Crystal, Space group, Case, Functional, Remark, Mean electron mass [electron masses]
orthorhombic Ca₈Bi₃PO₂, Amm2, -, DFT (r2SCAN), -, 0.26
monoclinic ordered InSe₀.₅S₀.₅, P2/m, -, HLE16, doubtful, 0.36
monoclinic C₆H₃Cl₂NO₂, P2₁/m, at p = 6 GPa, rVV10, doubtful: two programs disagree under rVV10, 2.21
monoclinic ordered NbReS₃.₅Te₀.₅, Pm, +1.5% uniaxial deformation along [010], optB86b-vdW, -, 2.47
trigonal ordered AlSe₀.₇₅S₀.₂₅, P3m1, -, r²SCAN+D3(BJ), -, 0.66
orthorhombic carbon ditelluride, Pbcn, at p = 0.5 GPa, r²SCAN+D3(BJ), doubtful, 0.60
trigonal CdB₂O₃F₂, P31m, -, DFT (LDA), -, 0.53
monoclinic digallium triselenide, -, +1% uniaxial deformation along [001], DFT (r2SCAN), -, 0.18
tetragonal Al₇PSb₆, I-4m2, -, DFT-PBEsol, -, 0.21
tetragonal NaLiBeGeSe₄, I-4, +0.5% uniaxial deformation along [001], hybrid DFT (HSE06), -, 0.67
triclinic C₁₆H₃₀Si₂, P-1, at p = 1.5 GPa, sX-LDA, doubtful, 3.07
trigonal beryllium selenide, P-3m1, -, LMBJ, -, 0.50
orthorhombic ordered NaGaSe₀.₅Te₁.₅, Fmm2, "(010) biaxial strain, ε = +2.4%", DFT-PBEsol, -, 0.24
La2CCl2, P-3m1, -, rVV10, -, 0.54
monoclinic Mg₂PbZnTe₄, Pm, -, DFT (r2SCAN), -, 0.41
triclinic C₆H₁₈N₈O₆S₂, P-1, -, r²SCAN+D3(BJ), doubtful: the cell isn't fully relaxed, 2.10
BaNiF6, R-3m, -, DFT-PBEsol, doubtful, 2.01
triclinic FeTeCl₇, P1, at p = 2 GPa, rev-vdW-DF2, doubtful, 4.20
Pb2Ti4O9F2, C2/m, "+2% biaxial strain in the (010) plane, other dimensions held", DFT-PBEsol, -, 1.51
wurtz-kesterite Ag₂ZnSiS₄, -, "[001] axis strained by +1.5%, remaining dimensions unchanged", hybrid DFT (HSE06), -, 0.23
orthorhombic stannous oxide, Pca2₁, -1.5% uniaxial deformation along [100], hybrid DFT (HSE06), -, 0.44
trigonal CsInMo₂O₈, P-3m1, "[11-20] axis strained by +2.4%, remaining dimensions unchanged", DFT-PBEsol, doubtful, 2.67
monoclinic KInAs, C2/m, -, hybrid DFT (HSE06), doubtful, 0.19
tetragonal ordered CuCl₀.₅I₀.₂₅Br₀.₂₅, I-4, -, DFT (LDA), -, 0.20
monoclinic Cd₂As₃I, C2/c, "under biaxial strain of +2% in the (010) plane, other dimensions fixed", DFT (r2SCAN), -, 0.28
monoclinic C₂₆H₂₀N₂O₄Se₄, C2/c, -, optB88-vdW, -, 2.43
hexagonal ordered GaTe₀.₅Se₀.₅, P-6m2, -, rSCAN, -, 0.13
CdSc2O4, P-42m, -, DFT-PBEsol, -, 0.47
trigonal ordered Mg₀.₅Cd₀.₅S, P3m1, "(10-10) biaxial strain, ε = +1%", hybrid DFT (HSE06), -, 0.22
monoclinic ordered Cd₂Ge₀.₅Si₀.₅O₄, P2/m, "(010) biaxial strain, ε = +0.8%", hybrid DFT (HSE06), -, 0.22
MgCu2TiTe4, I-4, -, DFT (r2SCAN), doubtful, 0.81
monoclinic C₁₂H₃₂N₂S₉, C2, -, rVV10, doubtful, 4.30